TlCoGaO4 (Imma) was studied in r²SCAN+U, where its electric field gradient V_zz at Ga equals 1.59 ×10²¹ V/m², its electric field gradient asymmetry η at the gallium nucleus equals 0.70, its unsigned quadrupole coupling constant (QCC) of Ga equals 6.57 MHz and its highest Ga NQR frequency equals 3.54 MHz.

Ga2AuMg6 (Immm, #71) was studied in r2SCAN meta-GGA, where its shortest Mg–Au distance equals 2.77 Å and its shortest Mg–Ga distance equals 2.79 Å.

Within HSE06 hybrid DFT, CaEu2YbAs2O (Immm) is found to have a computed band gap of 0.10 eV.

Within r2SCAN meta-GGA, Pt3Mn (Cmmm, #65) is found to have an electric field gradient V_zz at Mn of 2.71 ×10²¹ V/m², an electric field gradient asymmetry η at the manganese nucleus of 0.18, an unsigned quadrupole coupling constant (QCC) of Mn of 21.6 MHz and a highest Mn NQR frequency of 6.44 MHz.

MgTi2In3 (P4/mmm) was studied in r2SCAN meta-GGA, where its enthalpy of formation equals -0.18 eV atom⁻¹.

In3Hf4 (P6/mmm, #191) was studied in r2SCAN meta-GGA, where its electric field gradient V_zz at In equals 9.83 ×10²¹ V/m², its electric field gradient asymmetry η at the indium nucleus equals 0.98, its unsigned quadrupole coupling constant (QCC) of In equals 184 MHz and its highest In NQR frequency equals 28.1 MHz.

Within r2SCAN meta-GGA, SnAu2Sr (Pnma, #62) is found to have an Au 5d electron count per atom (filled states) of 9.7, a centroid of the occupied Au 5d PDOS (E_F = 0) of -4.76 eV, a Sn 5s electron count per atom (filled states) of 1.7, a centroid of the occupied Sn 5s PDOS (E_F = 0) of -7.56 eV, a Sn 5p electron count per atom (filled states) of 3.3 and a centroid of the occupied Sn 5p PDOS (E_F = 0) of -3.04 eV.

Within r2SCAN meta-GGA, AgPd5 (Pmmn, #59) is found to have a bulk resistivity times mean free path along the axis where the product is largest of 10.5 ×10⁻¹⁶ Ω m² and a current spin polarization of 28 %.